Simulation summary

Q: What does LAK ΔSCF on r2SCAN geometries give for a Zn atom (with a share of the trapped electrons; neighbours O at 2.05, 2.07 and 2.13 Å; nearest metal Ga at 2.46 Å; 1.16 Å from the defect) at an O vacancy (charge 0; the missing O was bonded to 1 Ga and 3 Zn; nearest metals Zn at 1.2 Å, Ga at 1.9 Å, Zn at 2.3 Å, Zn at 2.6 Å and Zn at 3.6 Å) in In-Ga-Zn oxide (amorphous, 2:1:2 metal atomic ratio) (remark: not checked against measurements; a learned potential made the glass)?
A: The XPS chemical shift ΔEb of the Zn 2p level relative to its mean in the defect-free film is 0.24 eV.

Q: What does HSE06 ΔSCF on r2SCAN geometries give for a Zn atom (neighbours O at 1.94, 2.04 and 2.05 Å; H at 1.61 Å; nearest metal Zn at 3.05 Å; 1.61 Å from the defect) at two interstitial H from a split H2 (charge 0; as one H on metal and a hydroxyl; the metals nearest to either H are Zn at 1.6 Å, Zn at 2.4 Å, Zn at 2.4 Å, Zn at 2.5 Å and In at 2.6 Å) in indium zinc oxide (amorphous, 1 In per 2 Zn) (remark: not checked against measurements; a learned potential made the glass)?
A: The XPS chemical shift ΔEb of the Zn 2p level relative to its mean in the defect-free film is -0.21 eV.

Task: estimate the LAK ΔSCF on r2SCAN geometries result for a Zn atom (neighbours O at 1.88, 1.89 and 1.95 Å; nearest metal Ga at 2.95 Å; 2.3 Å from the defect) at an O vacancy (charge +2; the missing O was bonded to 1 Ga and 3 Zn; nearest metals Zn at 2.2 Å, Zn at 2.3 Å, Zn at 2.3 Å, Ga at 2.7 Å and Zn at 3.2 Å) in In-Ga-Zn oxide (amorphous, 1:1:2 metal atomic ratio) (remark: not checked against measurements; a learned potential made the glass; without the cell's charged background, about 0.2 eV higher per unit of positive charge).
Answer: XPS chemical shift ΔEb of the Zn 2p level relative to its mean in the defect-free film 0.93 eV

Task: estimate the HSE06 ΔSCF on r2SCAN geometries result for a Zn atom (neighbours O at 1.94, 1.95 and 1.98 Å; H at 1.64 Å; nearest metal Zn at 2.59 Å; 1.64 Å from the defect) at interstitial H (charge -1; as H on metal; nearest metals Zn at 1.6 Å, Zn at 1.7 Å, Zn at 2.4 Å, Zn at 2.4 Å and Zn at 3.0 Å) in gallium zinc oxide (amorphous, 1 Ga per 5 Zn) (remark: not checked against measurements; a learned potential made the glass; usually not the lowest form at this charge; without the cell's charged background, about 0.2 eV higher per unit of positive charge).
Answer: XPS chemical shift ΔEb of the Zn 2p level relative to its mean in the defect-free film 0.15 eV

Q: What does LAK ΔSCF on r2SCAN geometries give for a Zn atom (neighbours O at 1.90, 1.93 and 2.11 Å; H at 1.55 Å; nearest metal Zn at 2.55 Å; 1.55 Å from the defect) at an O vacancy with one H 3.5 Å away (charge -1; as H on metal; the missing O was bonded to 1 In and 3 Zn; the metals nearest to the vacant site are Zn at 1.5 Å, Zn at 2.0 Å, Zn at 2.1 Å, In at 2.1 Å and In at 3.5 Å) in amorphous In-Zn oxide (In:Zn = 1:3) (remark: not checked against measurements; a learned potential made the glass; it may ionize in a larger cell; metals trap two of the electrons, and in HSE06 such forms are almost never as stable as charge +1; without the cell's charged background, about 0.2 eV higher per unit of positive charge)?
A: The XPS chemical shift ΔEb of the Zn 2p level relative to its mean in the defect-free film is 0.22 eV.

Task: estimate the LAK ΔSCF on r2SCAN geometries result for the metal atom (of those within 4 Å) whose 1s level changes most at interstitial H (charge +1) in amorphous In-Ga-Zn oxide (In:Ga:Zn = 5:1:6) (remark: not checked against measurements; a learned potential made the glass; without the cell's charged background, about 0.2 eV higher per unit of positive charge; some sites aren't minima in HSE06; some sites include a lasting rearrangement of the glass).
Answer: Zn 2p BE shift vs. the defect-free film's Zn mean (average of 17 Zn sites) 0.14 eV, minimum Zn 2p core-level binding-energy shift over 17 Zn sites (relative to the Zn mean in the defect-free film) -0.58 eV and Zn 2p core-level binding energy shift relative to the Zn average in the defect-free film (maximum over 17 sites where the atom is Zn) 0.61 eV

Task: estimate the LAK ΔSCF on r2SCAN geometries result for the nearest metal to an H on metal at interstitial H (charge -1) in In-Ga-Zn oxide (amorphous, 4:2:3 metal atomic ratio) (remark: not checked against measurements; a learned potential made the glass; without the cell's charged background, about 0.2 eV higher per unit of positive charge; some sites include a lasting rearrangement of the glass; most sites probably have a lower form).
Answer: minimum Zn 2p core-level binding-energy shift over 8 Zn sites (relative to the Zn mean in the defect-free film) -0.39 eV, Zn 2p core-level binding energy shift relative to the Zn average in the defect-free film (maximum over 8 sites where the atom is Zn) 0.15 eV and Zn 2p core-level binding energy shift relative to the Zn average in the defect-free film, averaged over the 5 sites bonded to 3 O and 1 H 0.09 eV

Q: What does r2SCAN ΔSCF give for a Zn atom (neighbours O at 1.94, 2.01 and 2.04 Å; H at 1.66 Å; nearest metal Zn at 2.73 Å; 1.66 Å from the defect) at an O vacancy holding two H (charge 0; as two H on metals; the missing O was bonded to 4 Zn; nearest metals Zn at 1.9 Å, Zn at 1.9 Å, Zn at 2.3 Å, Zn at 2.4 Å and Zn at 3.1 Å) in indium zinc oxide (amorphous, 1 In per 5 Zn) (remark: not checked against measurements; a learned potential made the glass)?
A: The XPS chemical shift ΔEb of the Zn 2p level relative to its mean in the defect-free film is 0.43 eV.

Q: What does r2SCAN ΔSCF give for a Zn atom (with a share of the trapped electrons; neighbours O at 1.98, 2.06 and 2.22 Å; nearest metal Ga at 2.49 Å; 3.62 Å from the defect) at an O vacancy holding one H (charge -1; as H on metal; the missing O was bonded to 2 Ga and 1 Zn; nearest metals Ga at 1.7 Å, Zn at 2.0 Å, Ga at 2.5 Å, Zn at 3.0 Å and Ga at 3.1 Å) in gallium zinc oxide (amorphous, 2 Ga per 1 Zn) (remark: not checked against measurements; a learned potential made the glass; metals trap two of the electrons; without the cell's charged background, about 0.2 eV higher per unit of positive charge)?
A: The XPS chemical shift ΔEb of the Zn 2p level relative to its mean in the defect-free film is 0.03 eV.

Task: estimate the PBEsol ΔSCF on r2SCAN geometries result for the (Zn(Ga) + Si(Ga)) complex in gallium(III) nitride (charge 0, atom: Zn with 4 N at 2.00 to 2.10 Å, part of the defect) (remark: such values missed their lab check, which had only other elements).
Answer: Zn 2p core-level binding energy shift relative to substitutional Zn on the Ga site in charge state -1 0.54 eV

Q: What does r2SCAN ΔSCF give for a Zn atom (with a share of the trapped electrons; neighbours O at 1.96, 2.21 and 2.31 Å; nearest metal Zn at 2.53 Å; 1.57 Å from the defect) at an O vacancy with one H 3.4 Å away (charge -1; as H on metal; the missing O was bonded to 2 Ga and 2 Zn; the metals nearest to the vacant site are Zn at 1.3 Å, Zn at 1.6 Å, Ga at 2.3 Å, In at 2.8 Å and Ga at 3.2 Å) in InGaZnO4 (amorphous, quench rate = 3 K/ps) (remark: not checked against measurements; a learned potential made the glass; it may ionize in a larger cell; metals trap two of the electrons, and in HSE06 such forms are almost never as stable as charge +1; without the cell's charged background, about 0.2 eV higher per unit of positive charge)?
A: The XPS chemical shift ΔEb of the Zn 2p level relative to its mean in the defect-free film is -0.22 eV.

Q: What does r2SCAN ΔSCF give for a Zn atom (with a share of the trapped electrons; neighbours O at 1.93, 2.02 and 2.17 Å; nearest metal Zn at 2.43 Å; 1.61 Å from the defect) at an O vacancy with one H 2.6 Å away (charge -1; as H on metal; the missing O was bonded to 4 Zn; the metals nearest to the vacant site are Zn at 1.5 Å, Zn at 1.6 Å, Zn at 1.8 Å, Zn at 2.1 Å and Zn at 3.5 Å) in amorphous Ga-Zn oxide (Ga:Zn = 1:2) (remark: not checked against measurements; a learned potential made the glass; metals trap two of the electrons, and in HSE06 such forms are almost never as stable as charge +1; without the cell's charged background, about 0.2 eV higher per unit of positive charge)?
A: The XPS chemical shift ΔEb of the Zn 2p level relative to its mean in the defect-free film is -0.17 eV.